DFT results

r2SCAN on r2SCAN+rVV10 geometries run on β-Si3N4 (0001) surface without adsorbates, N atom (bonded to 2 C and Sn; N-C 1.44 Å, N-Sn 2.04 Å) of intact adsorbed Sn(NMe2)4, θ = 0.67 nm⁻² (remark: the surface is metastable, as it has a lower form) finished: ground-state partial charge on N from Bader analysis = -1.31 e, N Bader charge (core-hole state, incl. hole charge) = -1.20 e, adsorbate Bader electron gain in the core-hole state (overstates charge transfer) = 0.21